HSE06 ΔSCF on r2SCAN geometries run on amorphous oxide with a metal composition of In:Ga:Zn = 1:4:1, Ga atom (with a share of the trapped electrons; neighbours O at 1.86, 1.91 and 1.97 Å; nearest metal Ga at 2.44 Å; 1.61 Å from the defect) at an O vacancy holding one H (charge -1; as H on metal; the missing O was bonded to 3 Ga; nearest metals Ga at 1.5 Å, Ga at 1.6 Å, Ga at 2.1 Å, Ga at 2.7 Å and Ga at 3.4 Å) (remark: not checked against measurements; a learned potential made the glass; metals trap two of the electrons, and in HSE06 such forms are almost never as stable as charge +1; without the cell's charged background, about 0.2 eV higher per unit of positive charge) finished: ΔE_B(Ga 2p) with respect to the pristine-film Ga average = -1.06 eV
optB88-vdW//rev-vdW-DF2 run on RuH2(PF3)2 adsorbed on Al-terminated RuAl(100) (remark: the same calculation in rev-vdW-DF2 missed its lab check; some starts fell apart, so it may be short-lived) finished: ΔE_f [Ru(s), HF(g), PH3(g), H2(g) reference] = -7.18 eV
ωB97M-V//r2SCAN+rVV10 run on atomic O adsorbed on amorphous Al2O3 with 7.2 OH per nm², coverage 0.90 per nm², reacted: O2H (with OH from the surface, on Al) (remark: not checked against measurements; one small patch, and a learned potential made the glass; the surface is metastable, as it has a lower form; other products may be lower) finished: reactive chemisorption energy, gas-phase reference (negative = exothermic) = -1.80 eV
r²SCAN run on amorphous indium-zinc oxide (1:5 In:Zn), In atom (neighbours O at 2.08, 2.09, 2.13, 2.14 and 2.18 Å; nearest metal Zn at 2.85 Å; 5.18 Å from the defect) at an O vacancy holding one H (charge 0; as H on metal; the missing O was bonded to 2 In and 1 Zn; nearest metals In at 2.3 Å, Zn at 2.5 Å, Zn at 2.6 Å, In at 2.7 Å and In at 2.8 Å) (remark: not checked against measurements; a learned potential made the glass; the structure isn't a minimum in HSE06; this method's Ga and In couplings were 30 to 70% too small in two measured radicals; the isotropic part lacks core polarization; this form is never the stable one in HSE06) finished: ¹¹⁵In isotropic hyperfine coupling constant = 79.5 MHz, ¹¹⁵In hyperfine coupling tensor principal component (smallest in magnitude) = 75.1 MHz, ¹¹⁵In hyperfine interaction along the principal axis of second-strongest coupling = 75.7 MHz, ¹¹⁵In hyperfine interaction along the principal axis of strongest coupling = 87.8 MHz
HSE run on amorphous InGaZnO4 (quenching rate = 3 K/ps) with one O atom replaced by N (remark: a learned potential made the glass; not checked against measurements, and a related check on crystals missed; a single hole may be bound too weakly) finished: site-to-site standard deviation of the +1/0 thermodynamic transition level = 0.29 eV, site-to-site standard deviation of the 0/-1 thermodynamic transition level = 0.33 eV, σ[ε(+1/0) − E_V] over sites = 0.27 eV, σ[ε(0/-1) − E_V] over sites = 0.35 eV
HSE run on Hf0.5Zr0.5O2 in the polar orthorhombic Pca2_1 structure with Al replacing 3.12% and Ga replacing 3.12% of the cations, charge-balanced by vacancies on 1.56% of the O sites, zero external stress, one Hf15Zr15AlGaO63 SQS supercell, one domain, index 1 for the long axis and 3 for the polar axis, pointing along P relative to fluorite (remark: not checked against measurements) finished: piezoelectric stress coefficient e33 = -1.18 C m⁻², piezoelectric stress coefficient e31 = -1.91 C m⁻², piezoelectric stress coefficient e32 = -1.51 C m⁻², piezoelectric stress coefficient e15 = -0.32 C m⁻², piezoelectric stress coefficient e24 = 0.86 C m⁻²
HSE06 on r2SCAN+rVV10 geometries run on freestanding Hf0.5Zr0.5O2 membrane with (100) faces and 6 cation layers, derived from the centrosymmetric Pbcn polymorph, Miller indices referred to a 4.9 × 5.7 × 5.2 Å cell, alternating Hf and Zr planes, 2 H2O adsorbed per 30 Å² cell on each surface (remark: not checked against measurements; sensitive to the arrangement of H) finished: absolute difference in E_vac between the top and bottom surfaces = 0.00 eV, Δ(E_vac − E_VBM) relative to the bare film (bulk VBM, mean of the two faces) = -0.39 eV
rev-vdW-DF2 run on the reaction H2O* → OH* + H* on Si-terminated Mo3Si(110) finished: transition-state O–H bond length for the bond being broken = 1.34 Å, abs(ν_imag) at the TS, rigid slab = 1341 1/cm, net charge on the adsorbate at the saddle point (Bader partitioning) = -0.54 e, ΔZPE‡ (forward) = -0.20 eV
scalar-relativistic LDA run on isolated O⁰–Mn⁰ atom pair, lowest state found, impact parameter b = 0, vs. E_cm (remark: not checked against measurements) finished: distance of closest approach r_0 at E = 1 eV = 1.195 Å, distance of closest approach r_0 at E = 3 eV = 1.156 Å, distance of closest approach r_0 at E = 10 eV = 1.058 Å, distance of closest approach r_0 at E = 30 eV = 0.909 Å, distance of closest approach r_0 at E = 100 eV = 0.715 Å, distance of closest approach r_0 at E = 300 eV = 0.548 Å
PBEsol on rescaled r2SCAN geometries run on CoSi2 in Fm-3m, no. 225, free-standing (100) nanofilm (thickness 1.24 nm), 9 atomic planes, Si termination on each side, ordered N adsorption on the top surface at 7.1 atoms nm⁻², [001] transport at 300 K (remark: not checked against measurements) finished: ballistic conductance per unit width = 9.53 G₀/nm, Sharvin conductance per unit area = 0.596 ×10¹⁵ S/m², specific ballistic conductance (G/A) divided by its bulk value = 0.739, relative conductivity σ/σ_bulk (constant-τ approximation, same τ for both) = 0.598, fraction of the adsorbate-free film's ballistic conductance along the same lattice direction = 0.642
ωB97M-V//ωB97X-D3(BJ) run on gas-phase dissociative ionization e⁻ + GaCl3(NMe3) → GaCl3 + NMe3⁺ + 2 e⁻ (remark: not checked against measurements) finished: minimum energy thermochemically required for the reaction at 0 K = 9.39 eV
optB88-vdW//r2SCAN+rVV10 run on bare Mo(110) surface, reaction Ru(EtCp)2 → C14H17Ru* + H* (by C-H scission; Ru(EtCp)2 = bis(ethylcyclopentadienyl)ruthenium) at a full inhibitor layer of bis(dimethylamino)dimethylsilane (bound by SiMe2(NMe2)2 → SiC6H17N2* + ½ H2; 2.0 per nm²), less one molecule per cell,, in-plane cell area 1.54 nm² (remark: not checked against measurements; the inhibitors move aside, over an unknown barrier) finished: reaction energy before product desorption, relative to the separated reactants = -2.40 eV
LAK on r2SCAN geometries run on amorphous oxide with a metal composition of In:Ga:Zn = 1:1:2, O atom (bonded to 1 In, 1 Ga and 2 Zn; 3.61 Å from the defect) at interstitial H (charge -1; as a hydroxyl; nearest metals Zn at 2.6 Å, Zn at 2.6 Å, Ga at 2.6 Å, Ga at 2.6 Å and In at 2.9 Å) (remark: such values missed their lab check; a learned potential made the glass; metals trap two of the electrons, and in HSE06 such forms are almost never as stable as charge +1; includes a lasting rearrangement of the glass) finished: ¹⁷O quadrupolar coupling constant C_Q = 3.81 MHz
RPBE//rev-vdW-DF2 run on AlBr2 surface species on an Al3Ti(110) slab with aluminum termination (remark: the same calculation in rev-vdW-DF2 missed its lab check) finished: energy of formation from Al(s), HBr(g) and H2(g) = -2.96 eV
HSE run on diamond cubic Si in Fd-3m, Ge on Si's site next to interstitial C, charge -1, spin 1/2, about Cs symmetry finished: total net spin on carbon atoms = 0.01 electrons, total net spin on germanium atoms = 0.00 electrons, total net spin on silicon atoms = 0.98 electrons
r2SCAN+rVV10 run on polar orthorhombic (Pca21) HfO2, (111) film at -1% biaxial strain, uniform polarization reversal with the polar and spacer layers swapping roles (remark: another path to the same state is lower) finished: V_TS per cation = 34.32 Å3, calculated energy band gap (at the transition state) = 5.35 eV